Relaxed structures from a DFT study of these cases:
- a 2-atom W cluster on hydroxylated monoclinic HfO2(-111), with 2.3 terminal OH and 2.3 bridging OH per nm²
- a single W adatom on hydroxylated monoclinic HfO2(-111), with 2.3 terminal OH and 2.3 bridging OH per nm²
- a 3-atom W cluster on hydroxylated monoclinic HfO2(-111), with 2.3 terminal OH and 2.3 bridging OH per nm²
- a 4-atom W cluster on hydroxylated monoclinic HfO2(-111), with 2.3 terminal OH and 2.3 bridging OH per nm²
- a 5-atom W cluster on hydroxylated monoclinic HfO2(-111), with 2.3 terminal OH and 2.3 bridging OH per nm²
- a 6-atom W cluster on hydroxylated monoclinic HfO2(-111), with 2.3 terminal OH and 2.3 bridging OH per nm²

They can include metastable forms and reference structures, such as a clean host or a free molecule. Learned potentials proposed many of the starting structures, and made any amorphous part.

A slab (H12Hf36O78W5, net moment 2 μB), relaxed in rev-vdW-DF2 with the first 45 atoms held:
131
Lattice="11.8704 0 0 -4.9449 11.0328 0 0 0 29.8" pbc="T T F"
H 5.752 0.768 2.002
H 0.146 4.445 2.002
H 6.412 8.123 2.002
O 6.536 0.736 2.554
O 0.931 4.414 2.554
O 7.197 8.091 2.554
H 7.313 2.318 2.788
H 1.708 5.995 2.788
H -3.897 9.673 2.788
O 7.826 3.063 3.194
O 2.221 6.74 3.194
O -3.384 10.418 3.194
O 10.59 0.437 3.717
O 4.985 4.115 3.717
O -0.62 7.792 3.717
O 4.18 0.523 3.891
O -1.425 4.201 3.891
O 4.84 7.878 3.891
O 1.743 1.993 4.308
Hf 9.5 2.306 4.263
O 8.008 5.67 4.308
Hf 3.895 5.984 4.263
O 2.403 9.348 4.308
Hf -1.71 9.662 4.263
Hf 6.26 0.164 4.484
O 8.253 0.694 4.527
Hf 3.756 2.563 4.467
Hf 0.655 3.842 4.484
O 2.648 4.372 4.527
Hf -1.849 6.241 4.467
Hf 6.92 7.519 4.484
O -2.957 8.05 4.527
Hf 4.416 9.918 4.467
Hf 0.508 0.409 4.787
Hf 6.773 4.087 4.787
Hf 1.168 7.764 4.787
O 5.818 2.115 5.187
O 0.212 5.793 5.187
O 6.478 9.47 5.187
O -0.556 2.245 5.378
O 5.71 5.923 5.378
O 0.105 9.6 5.378
O 8.502 3.201 5.728
O 2.897 6.879 5.728
O -2.708 10.556 5.728
O 3.712 2.762 6.447
O -1.912 6.469 6.447
O 4.35 10.135 6.453
O 6.631 0.152 6.826
O 1.007 3.839 6.793
O 7.275 7.529 6.825
O 0.193 0.295 6.96
O 6.473 3.955 6.971
O 0.865 7.652 6.959
Hf 5.504 1.956 7.318
Hf -0.129 5.668 7.3
Hf 6.137 9.352 7.352
O 4.228 0.406 7.635
Hf -0.27 2.28 7.559
O -1.402 4.095 7.615
Hf 6.002 5.961 7.562
O 4.877 7.749 7.618
Hf 0.387 9.638 7.596
O 9.617 1.676 7.728
O 4.024 5.337 7.681
O -1.59 9.039 7.69
Hf 8.5 3.485 7.758
Hf 2.907 7.16 7.764
Hf -2.709 10.842 7.774
Hf 2.762 3.785 7.984
Hf -2.871 7.504 8.047
Hf 8.393 0.074 8.075
O 1.78 1.807 8.327
O 8.038 5.491 8.352
O 2.415 9.14 8.392
O 1.624 5.617 8.542
O 7.221 1.907 8.627
O -3.97 9.342 8.595
O 4.555 2.941 8.911
O -1.074 6.681 8.874
O 5.148 10.268 8.905
O -0.242 2.608 9.586
O 5.95 6.137 9.615
O 0.341 9.828 9.668
O 8.772 3.554 9.905
O 3.219 7.17 9.934
O -2.349 10.972 9.946
O 2.449 3.652 10.103
O -3.216 7.356 10.16
O 3.086 10.948 10.269
Hf 1.531 1.756 10.482
Hf 7.743 5.376 10.502
Hf 2.069 8.978 10.518
O 0.098 0.22 10.768
Hf 7.572 1.937 10.848
O 0 5.078 10.756
Hf 1.98 5.6 10.821
Hf -1.137 6.886 10.84
O 6.275 8.659 10.804
Hf 4.531 3.234 10.88
Hf -1.31 3.553 11.007
O 6.514 3.755 11.032
Hf -3.616 9.395 11.016
Hf 5.118 10.392 11.036
O 5.586 1.378 11.059
O 0.897 7.401 11.071
Hf 5.022 7.052 11.154
Hf -0.668 10.771 11.242
O -1.565 8.834 11.441
O 9.578 1.761 11.519
O 4.029 5.209 11.521
O -2.351 5.347 11.618
O 3.79 8.737 11.784
O 3.237 1.845 11.863
O 0.316 2.802 12.168
O 6.686 6.22 12.157
O 1.078 9.909 12.197
H 0.892 3.596 12.576
H 7.246 6.886 12.647
W 0.116 0.712 12.834
O 1.641 4.866 12.753
H 1.664 10.392 12.814
O 7.67 1.686 13.029
O 8.018 8.309 12.992
W 2.407 0.572 13.266
H 2.428 4.772 13.314
H -2.978 8.353 13.434
W 9.467 0.545 13.477
H 6.875 1.608 13.584
W 4.26 9.311 13.779
W 6.606 9.626 13.892

A slab (H12Hf36O78W5), relaxed in PBEsol with the first 45 atoms held:
131
Lattice="11.8704 0 0 -4.9449 11.0328 0 0 0 29.8" pbc="T T F"
H 5.752 0.768 2.002
H 0.146 4.445 2.002
H 6.412 8.123 2.002
O 6.536 0.736 2.554
O 0.931 4.414 2.554
O 7.197 8.091 2.554
H 7.313 2.318 2.788
H 1.708 5.995 2.788
H -3.897 9.673 2.788
O 7.826 3.063 3.194
O 2.221 6.74 3.194
O -3.384 10.418 3.194
O 10.59 0.437 3.717
O 4.985 4.115 3.717
O -0.62 7.792 3.717
O 4.18 0.523 3.891
O -1.425 4.201 3.891
O 4.84 7.878 3.891
O 1.743 1.993 4.308
Hf 9.5 2.306 4.263
O 8.008 5.67 4.308
Hf 3.895 5.984 4.263
O 2.403 9.348 4.308
Hf -1.71 9.662 4.263
Hf 6.26 0.164 4.484
O 8.253 0.694 4.527
Hf 3.756 2.563 4.467
Hf 0.655 3.842 4.484
O 2.648 4.372 4.527
Hf -1.849 6.241 4.467
Hf 6.92 7.519 4.484
O -2.957 8.05 4.527
Hf 4.416 9.918 4.467
Hf 0.508 0.409 4.787
Hf 6.773 4.087 4.787
Hf 1.168 7.764 4.787
O 5.818 2.115 5.187
O 0.212 5.793 5.187
O 6.478 9.47 5.187
O -0.556 2.245 5.378
O 5.71 5.923 5.378
O 0.105 9.6 5.378
O 8.502 3.201 5.728
O 2.897 6.879 5.728
O -2.708 10.556 5.728
O 3.709 2.785 6.429
O -1.916 6.465 6.433
O 4.369 10.12 6.43
O 6.613 0.164 6.794
O 1.005 3.834 6.8
O 7.286 7.512 6.809
O 0.205 0.286 6.948
O 6.466 3.974 6.938
O 0.862 7.66 6.949
Hf 5.484 1.977 7.281
Hf -0.153 5.67 7.327
Hf 6.167 9.313 7.278
O -1.398 4.065 7.544
Hf 6 5.969 7.547
O 4.208 0.416 7.557
Hf -0.271 2.283 7.552
O 4.877 7.764 7.575
Hf 0.383 9.643 7.579
O 9.618 1.664 7.699
Hf 8.514 3.503 7.739
O 4.025 5.36 7.699
Hf 2.9 7.182 7.745
O -1.582 9.04 7.745
Hf -2.697 10.854 7.748
Hf 8.363 0.101 7.966
Hf 2.75 3.8 7.968
Hf -2.802 7.431 8.058
O 1.766 1.81 8.325
O 2.42 9.162 8.338
O 7.997 5.466 8.357
O 7.224 1.957 8.534
O 1.637 5.633 8.512
O -3.979 9.303 8.553
O 5.181 10.267 8.847
O 4.53 2.961 8.851
O -1.134 6.551 8.87
O -0.292 2.553 9.58
O 5.979 6.284 9.599
O 0.409 10.035 9.599
O 8.843 3.534 9.866
O 3.238 7.212 9.902
O -2.393 10.949 9.909
O 8.041 0.011 10.064
O 2.412 3.675 10.07
O -3.219 7.307 10.178
Hf 1.473 1.7 10.461
Hf 7.73 5.357 10.498
Hf 2.115 9.072 10.48
Hf 7.607 1.976 10.681
Hf 1.963 5.637 10.695
Hf -3.629 9.353 10.708
O 0.186 0.14 10.829
Hf 4.478 3.229 10.803
O -0.017 5.02 10.783
O 0.908 7.474 10.764
Hf 5.134 10.57 10.786
O 5.632 1.445 10.878
O 6.495 3.775 10.931
O 6.292 8.779 10.985
Hf -1.26 3.446 11.111
Hf -1.1 6.888 11.061
Hf 4.995 7.156 11.076
Hf -0.598 10.892 11.145
O -1.582 9.023 11.283
O 9.601 1.556 11.449
O 3.996 5.253 11.421
O 3.914 9.031 11.547
O 3.259 1.713 11.562
O 9.287 4.989 11.835
O 0.431 2.628 12.118
O 6.623 6.286 12.133
O 1.14 10.04 12.134
H 6.854 0.3 12.623
H 0.92 3.312 12.628
O 7.351 1.195 12.757
O 1.758 5.29 12.842
H 7.223 6.735 12.783
O -3.531 9.653 12.803
H 8.238 1.009 13.119
H 2.655 5.237 13.226
W -1.898 8.502 13.417
H -4.247 9.86 13.42
W -1.983 6.106 13.502
W 0.334 6.615 13.637
W 0.491 9.069 13.845
W -0.798 7.878 15.488

A slab (H12Hf36O78W5), relaxed in rev-vdW-DF2 with the first 45 atoms held:
131
Lattice="11.8704 0 0 -4.9449 11.0328 0 0 0 29.8" pbc="T T F"
H 5.752 0.768 2.002
H 0.146 4.445 2.002
H 6.412 8.123 2.002
O 6.536 0.736 2.554
O 0.931 4.414 2.554
O 7.197 8.091 2.554
H 7.313 2.318 2.788
H 1.708 5.995 2.788
H -3.897 9.673 2.788
O 7.826 3.063 3.194
O 2.221 6.74 3.194
O -3.384 10.418 3.194
O 10.59 0.437 3.717
O 4.985 4.115 3.717
O -0.62 7.792 3.717
O 4.18 0.523 3.891
O -1.425 4.201 3.891
O 4.84 7.878 3.891
O 1.743 1.993 4.308
Hf 9.5 2.306 4.263
O 8.008 5.67 4.308
Hf 3.895 5.984 4.263
O 2.403 9.348 4.308
Hf -1.71 9.662 4.263
Hf 6.26 0.164 4.484
O 8.253 0.694 4.527
Hf 3.756 2.563 4.467
Hf 0.655 3.842 4.484
O 2.648 4.372 4.527
Hf -1.849 6.241 4.467
Hf 6.92 7.519 4.484
O -2.957 8.05 4.527
Hf 4.416 9.918 4.467
Hf 0.508 0.409 4.787
Hf 6.773 4.087 4.787
Hf 1.168 7.764 4.787
O 5.818 2.115 5.187
O 0.212 5.793 5.187
O 6.478 9.47 5.187
O -0.556 2.245 5.378
O 5.71 5.923 5.378
O 0.105 9.6 5.378
O 8.502 3.201 5.728
O 2.897 6.879 5.728
O -2.708 10.556 5.728
O 3.705 2.784 6.442
O 4.368 10.128 6.446
O -1.917 6.47 6.452
O 6.619 0.155 6.806
O 1.014 3.84 6.812
O 7.296 7.515 6.829
O 0.206 0.285 6.969
O 6.468 3.98 6.955
O 0.864 7.661 6.966
Hf 5.497 1.983 7.305
Hf 6.168 9.323 7.305
Hf -0.152 5.679 7.354
O 4.213 0.419 7.595
Hf -0.264 2.288 7.574
O -1.396 4.071 7.572
Hf 6.007 5.972 7.574
O 4.88 7.767 7.595
Hf 0.387 9.643 7.602
O 9.632 1.663 7.716
O 4.027 5.361 7.711
Hf 8.511 3.494 7.767
Hf 2.906 7.178 7.756
O -1.582 9.037 7.755
Hf -2.696 10.85 7.763
Hf 8.364 0.112 8.002
Hf 2.754 3.796 7.993
Hf -2.797 7.425 8.096
O 1.777 1.807 8.354
O 8.009 5.467 8.398
O 2.43 9.16 8.371
O 7.228 1.953 8.547
O 1.635 5.638 8.557
O -3.977 9.298 8.602
O 4.537 2.978 8.882
O -1.112 6.568 8.922
O 5.185 10.262 8.897
O -0.272 2.577 9.611
O 5.986 6.289 9.641
O 0.405 9.998 9.645
O 8.849 3.529 9.918
O 3.25 7.219 9.93
O -2.37 10.943 9.941
O 8.039 0.007 10.118
O 2.417 3.679 10.115
O -3.196 7.309 10.25
Hf 1.478 1.705 10.505
Hf 2.148 9.06 10.5
Hf 7.74 5.347 10.552
O 5.615 1.428 10.847
Hf 7.61 1.957 10.826
Hf 4.486 3.233 10.847
Hf 1.968 5.641 10.752
Hf -3.616 9.346 10.776
O 0.203 0.138 10.857
O -0.011 5.033 10.859
O 0.928 7.497 10.873
Hf 5.14 10.575 10.852
O 6.491 3.781 10.987
Hf 5.002 7.153 11.14
O 6.307 8.777 11.06
Hf -1.259 3.437 11.161
Hf -1.092 6.89 11.157
Hf -0.613 10.91 11.16
O -1.549 9.034 11.407
O 9.663 1.546 11.484
O 3.997 5.261 11.48
O 3.257 1.714 11.634
O 3.908 9.017 11.626
O 9.302 4.994 11.901
O 0.442 2.612 12.182
O 6.626 6.275 12.208
O 1.162 10.107 12.244
H 1.701 10.956 12.535
H 0.939 3.263 12.72
O 7.323 1.295 12.777
O 1.754 5.294 12.912
H 7.201 6.721 12.877
O -3.519 9.689 12.877
H 8.137 1.243 13.306
H 2.635 5.252 13.331
H -4.242 9.931 13.474
W -2.001 6.096 13.626
W -1.906 8.5 13.552
W 0.315 6.593 13.746
W 0.495 8.997 14.16
W -0.931 7.894 15.675

A slab (H12Hf36O78W6), relaxed in r2SCAN+rVV10 with the first 45 atoms held:
132
Lattice="11.8704 0 0 -4.9449 11.0328 0 0 0 29.8" pbc="T T F"
H 5.752 0.768 2.002
H 0.146 4.445 2.002
H 6.412 8.123 2.002
O 6.536 0.736 2.554
O 0.931 4.414 2.554
O 7.197 8.091 2.554
H 7.313 2.318 2.788
H 1.708 5.995 2.788
H -3.897 9.673 2.788
O 7.826 3.063 3.194
O 2.221 6.74 3.194
O -3.384 10.418 3.194
O 10.59 0.437 3.717
O 4.985 4.115 3.717
O -0.62 7.792 3.717
O 4.18 0.523 3.891
O -1.425 4.201 3.891
O 4.84 7.878 3.891
O 1.743 1.993 4.308
Hf 9.5 2.306 4.263
O 8.008 5.67 4.308
Hf 3.895 5.984 4.263
O 2.403 9.348 4.308
Hf -1.71 9.662 4.263
Hf 6.26 0.164 4.484
O 8.253 0.694 4.527
Hf 3.756 2.563 4.467
Hf 0.655 3.842 4.484
O 2.648 4.372 4.527
Hf -1.849 6.241 4.467
Hf 6.92 7.519 4.484
O -2.957 8.05 4.527
Hf 4.416 9.918 4.467
Hf 0.508 0.409 4.787
Hf 6.773 4.087 4.787
Hf 1.168 7.764 4.787
O 5.818 2.115 5.187
O 0.212 5.793 5.187
O 6.478 9.47 5.187
O -0.556 2.245 5.378
O 5.71 5.923 5.378
O 0.105 9.6 5.378
O 8.502 3.201 5.728
O 2.897 6.879 5.728
O -2.708 10.556 5.728
O 3.716 2.8 6.433
O -1.886 6.484 6.434
O 4.369 10.155 6.426
O 6.631 0.179 6.791
O 1.027 3.848 6.79
O 7.281 7.512 6.808
O 0.208 0.309 6.947
O 0.853 7.644 6.95
O 6.468 3.986 6.957
Hf 5.508 1.98 7.284
Hf -0.111 5.659 7.29
Hf 6.134 9.35 7.314
O 4.204 0.416 7.497
Hf -0.269 2.303 7.548
O -1.395 4.097 7.503
O 4.871 7.758 7.533
Hf 0.386 9.659 7.511
Hf 5.99 5.98 7.608
O 9.649 1.704 7.748
O 4.027 5.337 7.729
Hf 2.922 7.173 7.743
O -1.567 9.026 7.742
Hf 8.511 3.524 7.751
Hf -2.696 10.862 7.75
Hf 8.399 0.13 8.008
Hf 2.759 3.777 7.993
Hf -2.853 7.465 7.984
O 1.759 1.808 8.338
O 8.029 5.498 8.343
O 2.41 9.164 8.287
O 7.237 1.987 8.539
O -3.971 9.309 8.532
O 1.621 5.62 8.561
O 4.505 2.863 8.878
O -1.105 6.534 8.891
O 5.171 10.263 8.857
O 0.425 10.13 9.523
O -0.192 2.822 9.561
O 6.019 6.352 9.644
O 3.277 7.189 9.837
O 8.873 3.596 9.903
O -2.322 10.909 9.888
O 8.016 0.054 10.076
O 2.425 3.695 10.104
O -3.167 7.384 10.1
Hf 2.102 9.081 10.363
Hf 1.493 1.727 10.475
Hf 7.748 5.401 10.487
O 0.872 7.511 10.642
O 0.278 0.14 10.707
Hf 2.084 5.714 10.707
Hf -3.579 9.332 10.73
Hf 7.644 2.015 10.771
Hf 4.505 3.2 10.821
O 6.493 3.808 10.775
Hf -1.09 6.939 10.825
Hf 5.165 10.623 10.936
Hf -1.21 3.569 11.086
O 6.328 8.799 11.117
Hf -0.558 10.864 11.07
O 5.708 1.445 11.15
O 0.167 5.177 11.215
O 9.715 1.655 11.317
Hf 4.952 7.136 11.276
O 3.885 8.996 11.312
O 4.043 5.13 11.39
O -1.525 8.954 11.384
O -2.307 5.393 11.546
O 3.263 1.645 11.558
O 0.353 2.546 12.125
O 6.7 6.197 12.15
O 1.064 9.91 12.058
O 2.945 7.071 12.554
H 0.029 1.831 12.727
H 1.654 10.393 12.704
O 8.07 2.533 12.836
O -3.726 9.073 12.846
H 7.09 6.697 12.876
H 3.052 6.472 13.304
W 9.227 0.789 13.39
W 3.765 9.063 13.419
H -2.959 9.171 13.415
H 7.422 2.88 13.455
W 6.217 9.611 13.508
W 10.649 0.263 15.308
W 3.282 10.596 15.301
W 5.074 8.971 15.606

A slab (H12Hf36O78W6, net moment 2 μB), relaxed in r2SCAN+rVV10 with the first 45 atoms held:
132
Lattice="11.8704 0 0 -4.9449 11.0328 0 0 0 29.8" pbc="T T F"
H 5.752 0.768 2.002
H 0.146 4.445 2.002
H 6.412 8.123 2.002
O 6.536 0.736 2.554
O 0.931 4.414 2.554
O 7.197 8.091 2.554
H 7.313 2.318 2.788
H 1.708 5.995 2.788
H -3.897 9.673 2.788
O 7.826 3.063 3.194
O 2.221 6.74 3.194
O -3.384 10.418 3.194
O 10.59 0.437 3.717
O 4.985 4.115 3.717
O -0.62 7.792 3.717
O 4.18 0.523 3.891
O -1.425 4.201 3.891
O 4.84 7.878 3.891
O 1.743 1.993 4.308
Hf 9.5 2.306 4.263
O 8.008 5.67 4.308
Hf 3.895 5.984 4.263
O 2.403 9.348 4.308
Hf -1.71 9.662 4.263
Hf 6.26 0.164 4.484
O 8.253 0.694 4.527
Hf 3.756 2.563 4.467
Hf 0.655 3.842 4.484
O 2.648 4.372 4.527
Hf -1.849 6.241 4.467
Hf 6.92 7.519 4.484
O -2.957 8.05 4.527
Hf 4.416 9.918 4.467
Hf 0.508 0.409 4.787
Hf 6.773 4.087 4.787
Hf 1.168 7.764 4.787
O 5.818 2.115 5.187
O 0.212 5.793 5.187
O 6.478 9.47 5.187
O -0.556 2.245 5.378
O 5.71 5.923 5.378
O 0.105 9.6 5.378
O 8.502 3.201 5.728
O 2.897 6.879 5.728
O -2.708 10.556 5.728
O 3.695 2.787 6.432
O -1.891 6.457 6.43
O 4.37 10.137 6.43
O 6.619 0.161 6.791
O 1.024 3.837 6.807
O 7.276 7.512 6.799
O 0.2 0.301 6.936
O 6.469 3.989 6.957
O 0.867 7.648 6.952
Hf 5.465 1.995 7.324
Hf -0.101 5.649 7.283
Hf 6.158 9.34 7.292
O 4.213 0.396 7.544
Hf -0.264 2.291 7.544
Hf 0.396 9.645 7.549
O -1.383 4.09 7.561
Hf 5.988 5.97 7.606
O 4.883 7.774 7.576
O 9.633 1.687 7.693
Hf 8.516 3.507 7.736
O 4.025 5.363 7.742
Hf 2.923 7.188 7.748
O -1.574 9.023 7.712
Hf -2.691 10.858 7.744
Hf 8.363 0.124 7.965
Hf 2.799 3.757 8.038
Hf -2.844 7.473 7.969
O 1.74 1.787 8.35
O 8.043 5.49 8.337
O 2.44 9.173 8.318
O 7.246 1.963 8.513
O 1.633 5.636 8.545
O -3.975 9.321 8.515
O 4.483 2.885 8.871
O -1.092 6.571 8.859
O 5.195 10.333 8.851
O -0.269 2.631 9.592
O 6.021 6.319 9.645
O 0.411 9.975 9.569
O 8.854 3.541 9.889
O 3.248 7.289 9.906
O -2.36 10.907 9.889
O 8.031 0.011 10.077
O 2.384 3.626 10.147
O -3.16 7.375 10.071
Hf 7.763 5.392 10.449
Hf 1.474 1.685 10.494
Hf 2.153 9.067 10.453
Hf 7.585 1.973 10.703
Hf 1.977 5.685 10.679
O 0.843 7.517 10.72
O 5.613 1.376 10.812
O 6.53 3.825 10.807
Hf -1.122 6.914 10.798
O 6.274 8.792 10.842
Hf -3.601 9.325 10.757
Hf 5.154 10.589 10.808
O 0.235 0.115 10.927
Hf 4.493 3.246 11.014
Hf -1.257 3.489 11.077
O 0.061 5.115 11.054
Hf -0.586 10.826 11.089
O 4.013 5.303 11.237
Hf 4.987 7.231 11.197
O 9.62 1.594 11.417
O -1.54 8.929 11.405
O -2.333 5.338 11.541
O 3.916 9.087 11.587
O 3.095 1.425 11.795
O 0.363 2.607 12.143
O 1.088 9.967 12.127
O 6.942 6.499 12.179
H 7.442 7.385 12.452
H 0.931 3.137 12.734
O 2.25 6.348 12.666
O -3.847 8.7 12.717
H 1.585 10.592 12.673
O 7.375 1.793 12.845
H 1.664 6.846 13.238
H -3.036 8.642 13.231
H 8.241 1.74 13.268
W 3.739 5.058 13.419
W 3.613 2.614 13.542
W 5.911 3.12 13.633
W 6.082 5.601 13.886
W 4.517 6.111 15.625
W 4.72 3.837 15.715

A slab (H12Hf36O78W6), relaxed in r2SCAN+rVV10 with the first 45 atoms held:
132
Lattice="11.8704 0 0 -4.9449 11.0328 0 0 0 29.8" pbc="T T F"
H 5.752 0.768 2.002
H 0.146 4.445 2.002
H 6.412 8.123 2.002
O 6.536 0.736 2.554
O 0.931 4.414 2.554
O 7.197 8.091 2.554
H 7.313 2.318 2.788
H 1.708 5.995 2.788
H -3.897 9.673 2.788
O 7.826 3.063 3.194
O 2.221 6.74 3.194
O -3.384 10.418 3.194
O 10.59 0.437 3.717
O 4.985 4.115 3.717
O -0.62 7.792 3.717
O 4.18 0.523 3.891
O -1.425 4.201 3.891
O 4.84 7.878 3.891
O 1.743 1.993 4.308
Hf 9.5 2.306 4.263
O 8.008 5.67 4.308
Hf 3.895 5.984 4.263
O 2.403 9.348 4.308
Hf -1.71 9.662 4.263
Hf 6.26 0.164 4.484
O 8.253 0.694 4.527
Hf 3.756 2.563 4.467
Hf 0.655 3.842 4.484
O 2.648 4.372 4.527
Hf -1.849 6.241 4.467
Hf 6.92 7.519 4.484
O -2.957 8.05 4.527
Hf 4.416 9.918 4.467
Hf 0.508 0.409 4.787
Hf 6.773 4.087 4.787
Hf 1.168 7.764 4.787
O 5.818 2.115 5.187
O 0.212 5.793 5.187
O 6.478 9.47 5.187
O -0.556 2.245 5.378
O 5.71 5.923 5.378
O 0.105 9.6 5.378
O 8.502 3.201 5.728
O 2.897 6.879 5.728
O -2.708 10.556 5.728
O 3.709 2.785 6.432
O -1.91 6.465 6.432
O 4.37 10.131 6.43
O 6.622 0.158 6.797
O 1.015 3.849 6.788
O 7.282 7.496 6.799
O 0.2 0.297 6.946
O 6.465 3.975 6.938
O 0.868 7.661 6.956
Hf 5.497 1.979 7.295
Hf -0.13 5.668 7.306
Hf 6.167 9.326 7.287
Hf -0.265 2.291 7.54
O -1.393 4.08 7.541
O 4.223 0.416 7.577
Hf 5.999 5.959 7.552
O 4.887 7.762 7.593
Hf 0.391 9.649 7.595
O 9.639 1.674 7.722
Hf 8.518 3.5 7.747
O 4.019 5.364 7.696
Hf 2.911 7.182 7.739
O -1.57 9.033 7.724
Hf -2.689 10.856 7.748
Hf 8.367 0.112 7.98
Hf 2.754 3.8 7.974
Hf -2.828 7.452 8.021
O 1.769 1.823 8.308
O 2.457 9.152 8.346
O 8.005 5.46 8.358
O 7.241 1.964 8.524
O 1.627 5.65 8.539
O -3.963 9.303 8.5
O 4.532 2.979 8.848
O 5.179 10.272 8.85
O -1.108 6.567 8.861
O -0.232 2.669 9.563
O 5.984 6.257 9.607
O 0.473 10.003 9.607
O 8.853 3.568 9.92
O 3.198 7.217 9.926
O -2.386 10.986 9.891
O 8.059 0.005 10.089
O 2.412 3.68 10.087
O -3.238 7.281 10.138
Hf 1.499 1.709 10.451
Hf 7.726 5.358 10.509
Hf 2.155 9.076 10.483
O 0.184 0.16 10.732
Hf 2.011 5.639 10.745
Hf -3.604 9.371 10.748
O 5.619 1.411 10.823
Hf 7.603 1.953 10.781
Hf 4.498 3.208 10.808
Hf 5.159 10.575 10.797
O 0.022 5.085 10.912
Hf -1.174 6.96 10.901
O 6.3 8.762 10.942
O -1.492 8.947 10.939
O 6.512 3.77 10.964
Hf -1.239 3.463 11.075
Hf 5.008 7.165 11.082
O 0.906 7.52 11.062
Hf -0.633 10.872 11.156
O 9.674 1.582 11.422
O 4.035 5.215 11.377
O 3.261 1.706 11.578
O 3.932 9.017 11.566
O 9.419 5.183 11.804
O 0.419 2.609 12.119
O 6.621 6.296 12.15
O 1.253 10.15 12.163
H 1.788 10.984 12.445
O 7.353 1.317 12.735
O -3.382 9.827 12.653
H 7.195 6.769 12.782
H 0.338 2.012 12.869
O 1.992 5.959 12.857
H 8.171 1.275 13.24
H 2.541 5.434 13.441
W 0.366 7.114 13.438
W -1.905 6.223 13.639
W -2.108 8.713 13.561
W 0.118 9.525 13.973
H 9.193 5.464 15.259
W -2.776 7.324 15.577
W -0.472 7.724 15.657

A slab (H12Hf36O78W6, net moment 2 μB), relaxed in r2SCAN+rVV10 with the first 45 atoms held:
132
Lattice="11.8704 0 0 -4.9449 11.0328 0 0 0 29.8" pbc="T T F"
H 5.752 0.768 2.002
H 0.146 4.445 2.002
H 6.412 8.123 2.002
O 6.536 0.736 2.554
O 0.931 4.414 2.554
O 7.197 8.091 2.554
H 7.313 2.318 2.788
H 1.708 5.995 2.788
H -3.897 9.673 2.788
O 7.826 3.063 3.194
O 2.221 6.74 3.194
O -3.384 10.418 3.194
O 10.59 0.437 3.717
O 4.985 4.115 3.717
O -0.62 7.792 3.717
O 4.18 0.523 3.891
O -1.425 4.201 3.891
O 4.84 7.878 3.891
O 1.743 1.993 4.308
Hf 9.5 2.306 4.263
O 8.008 5.67 4.308
Hf 3.895 5.984 4.263
O 2.403 9.348 4.308
Hf -1.71 9.662 4.263
Hf 6.26 0.164 4.484
O 8.253 0.694 4.527
Hf 3.756 2.563 4.467
Hf 0.655 3.842 4.484
O 2.648 4.372 4.527
Hf -1.849 6.241 4.467
Hf 6.92 7.519 4.484
O -2.957 8.05 4.527
Hf 4.416 9.918 4.467
Hf 0.508 0.409 4.787
Hf 6.773 4.087 4.787
Hf 1.168 7.764 4.787
O 5.818 2.115 5.187
O 0.212 5.793 5.187
O 6.478 9.47 5.187
O -0.556 2.245 5.378
O 5.71 5.923 5.378
O 0.105 9.6 5.378
O 8.502 3.201 5.728
O 2.897 6.879 5.728
O -2.708 10.556 5.728
O 3.7 2.784 6.431
O -1.887 6.467 6.43
O 4.359 10.134 6.429
O 6.624 0.164 6.791
O 1.016 3.827 6.794
O 7.277 7.515 6.804
O 0.209 0.309 6.943
O 0.858 7.65 6.949
O 6.466 3.981 6.954
Hf 5.496 1.983 7.276
Hf -0.099 5.656 7.295
Hf 6.138 9.336 7.3
Hf 0.395 9.645 7.531
O 4.22 0.408 7.551
Hf -0.277 2.289 7.562
O -1.383 4.09 7.56
Hf 5.987 5.976 7.619
O 4.874 7.762 7.571
O 9.63 1.692 7.718
Hf 8.512 3.515 7.736
O 4.021 5.341 7.709
O -1.569 9.029 7.713
Hf -2.689 10.854 7.738
Hf 2.917 7.163 7.766
Hf 8.379 0.115 8.002
Hf 2.749 3.801 7.997
Hf -2.847 7.464 7.968
O 1.765 1.797 8.348
O 8.055 5.49 8.319
O 2.411 9.156 8.335
O 7.225 1.976 8.523
O 1.624 5.621 8.537
O -3.963 9.321 8.517
O 4.501 2.899 8.847
O 5.19 10.313 8.833
O -1.087 6.585 8.868
O -0.248 2.662 9.614
O 6.007 6.259 9.63
O 0.404 9.999 9.577
O 8.856 3.558 9.896
O 3.233 7.215 9.892
O -2.33 10.894 9.897
O 8.037 0.042 10.084
O 2.411 3.664 10.114
O -3.162 7.366 10.078
Hf 2.104 9.006 10.44
Hf 1.532 1.708 10.454
Hf 7.707 5.383 10.452
Hf 7.585 1.991 10.724
Hf -3.633 9.296 10.72
O 0.293 0.147 10.781
Hf 4.494 3.191 10.787
O 6.482 3.782 10.798
Hf 2.07 5.686 10.846
Hf -1.128 6.894 10.815
O 0.836 7.468 10.814
Hf 5.24 10.623 10.848
O 6.305 8.752 10.86
O 5.655 1.391 10.988
O 0.057 5.104 11.025
Hf -1.27 3.558 11.084
Hf -0.594 10.811 11.08
O 4.116 5.128 11.308
O 9.638 1.65 11.397
Hf 4.922 7.127 11.358
O 3.93 9.101 11.384
O -1.59 8.932 11.465
O 3.255 1.641 11.598
O -2.35 5.361 11.555
O 6.813 6.265 12.125
O 1.084 9.971 12.104
O 0.43 2.596 12.233
H 0.935 3.355 12.598
H 7.309 6.873 12.684
O 7.748 2.3 12.83
O 1.969 5.043 12.948
O -3.874 9.11 12.878
H 1.184 9.383 12.887
H 2.778 4.57 13.191
H -3.014 9.189 13.31
W 3.919 9.461 13.35
W 9.351 0.99 13.427
H 7.026 2.55 13.411
W 2.698 6.972 13.65
W 6.334 10.028 13.815
W -0.355 1.284 14.043
W 4.789 7.428 14.268
